Computed values

LDA gives CoSi<sub>2</sub> in Pnnm, #58 (remark: doubtful: it includes the strain energy of another functional's geometry) a total-energy difference E − E_I4/mcm of 165.9 meV atom⁻¹.

DD-RSH-CAM gives TiP<sub>2</sub>O<sub>6</sub>F<sub>2</sub> in P-3m1, #164 a calculated bandgap energy of 6.31 eV.

PET-OMat-S (machine-learned potential) predicts that SrTiV<sub>2</sub>O<sub>8</sub> in P-3m1, #164 (+1.2% biaxial strain in the (11-20) plane) has a strain energy per atom of 1.480 meV atom⁻¹ and an average in-plane stress (σ<sub>xx</sub> + σ<sub>yy</sub>)/2 (tensile > 0) of 1.308 GPa.

TM gives Zr<sub>2</sub>WSi<sub>2</sub> in P4/mbm, #127 (+2.4% biaxial strain in the (001) plane) a density of states N(E) averaged over approximately E<sub>F</sub> ± 0.2 eV of 0.320 states/eV per atom, a strain energy per atom of 20.43 meV atom⁻¹ and an average in-plane stress (σ<sub>xx</sub> + σ<sub>yy</sub>)/2 (tensile > 0) of 7.915 GPa.

PET-OMat-S (machine-learned potential) predicts that Sr2Ni3Sb4 in P-4m2 has a V/N of 23.4 Å^3/atom.

HSE gives Rb<sub>3</sub>FeO<sub>4</sub> in I4/mmm, #139 (on the lattice of K3FeO4) (remark: doubtful: two programs disagree under PBEsol) an average distance from each atom to its closest neighbor of 2.157 angstrom.

rVV10 gives As<sub>3</sub>SeS<sub>2</sub>Cl<sub>3</sub> in P1, #1 (P1 order with 40% unlike pairs) a volumetric mass density of 3.670 g/cm3, an average distance from each atom to its closest neighbor of 2.508 angstrom, a lattice parameter a of 6.549 angstrom, a unit cell dimension b of 6.578 angstrom and a cell parameter along the c axis of 12.05 angstrom.

mBEEF predicts that La<sub>4</sub>Au<sub>3</sub>Pb in Pmm2, #25 has an enthalpy of formation of -0.89 eV/atom.

PET-OMAD-S (machine-learned potential) gives AgNa<sub>2</sub>Cl<sub>3</sub> in P-3m1, #164 (remark: without LO-TO splitting) a maximum zone-center phonon frequency (no LO-TO splitting) of 232 cm⁻¹.

PBEsol+SOC gives LaCuSb<sub>2</sub>O<sub>7</sub>Cl in P4/mmm, #123 (at 6 GPa) a calculated bandgap energy of 0.00 eV.

GGA-PBEsol predicts that Rb<sub>2</sub>OsRuF<sub>12</sub> in C2, #5 has a volumetric mass density of 3.458 g/cm3, an average distance from each atom to its closest neighbor of 1.994 angstrom, a lattice parameter a of 12.65 angstrom, a unit cell dimension b of 9.889 angstrom, a cell parameter along the c axis of 5.957 angstrom and a β angle of the conventional unit cell of 117.2 deg.

PET-OMAD-S (machine-learned potential) gives Na<sub>2</sub>AuGaF<sub>6</sub> in C2/m, #12 (+0.5% biaxial strain in the (100) plane) a V/N of 14.6 Å^3/atom.

HSE06+D3 predicts that As2O3 in R3m (-3% uniaxial strain along [1-100]) (remark: doubtful) has a conduction-band effective mass of 1.24 mₑ.

r²SCAN gives Lu<sub>6</sub>TaO<sub>12</sub> in R-3, #148 (-3% biaxial strain in the (0001) plane, other dimensions held) a density of states N(E) averaged over approximately E<sub>F</sub> ± 0.4 eV of 0.414 states/eV per atom, a strain energy per atom of 35.02 meV atom⁻¹ and an average in-plane stress (σ<sub>xx</sub> + σ<sub>yy</sub>)/2 (tensile > 0) of -14.92 GPa.

r²SCAN predicts that BaCu<sub>2</sub>P<sub>2</sub> in I4/mmm, #139 (+3.6% biaxial strain in the (100) plane) has a V/N of 20.3 Å^3/atom.

MS1 predicts that CaPt2GeSi in P4/nmm has an enthalpy of formation of -0.89 eV/atom.

HLE17 predicts that KCdCrBr<sub>6</sub> in P312, #149 (-0.5% biaxial strain in the (0001) plane) has a largest atomic spin magnetic moment of 3.353 μ_B.

GLLB-SC gives MgSbSe3 in R-3 an orientationally averaged effective hole mass (harmonic average) of 1.011 mₑ.

AM05 predicts that Rb<sub>3</sub>KMg<sub>2</sub>Pb<sub>2</sub> in Pm, #6 has a density of states N(E) averaged over approximately E<sub>F</sub> ± 0.2 eV of 0.348 states/eV per atom.

PBEsol+DMFT gives K<sub>2</sub>PdHg<sub>2</sub>Cl<sub>8</sub> in C2/m, #12 a largest screened d-shell local moment in the paramagnetic phase of 0.018 μ_B and a max. d-shell μ<sub>inst</sub> of 0.807 μ_B.

r2SCANh predicts that CN<sub>6</sub>O in Pnma, #62 (at 2 GPa) has a calculated E<sub>g</sub> (direct) of 4.508 eV and a median of the optical transition energies of 7.547 eV.

r²SCAN gives Ag<sub>4</sub>ZnCdO<sub>8</sub> in F-43m, #216 a V/N of 13.1 Å^3/atom.

LDA predicts that SnSeTe in P1, #1 (on the lattice of WSeTe) has a density of states N(E) averaged over approximately E<sub>F</sub> ± 0.4 eV of 0.421 states/eV per atom.

HSE gives Ag<sub>2</sub>ZnF<sub>4</sub> in I4/mmm, #139 a volumetric mass density of 5.916 g/cm3, an average distance from each atom to its closest neighbor of 2.098 angstrom, a lattice parameter a of 4.047 angstrom, a cell parameter along the c axis of 12.24 angstrom and an average Ag-site bond length (9 nearest neighbors) of 2.736 angstrom.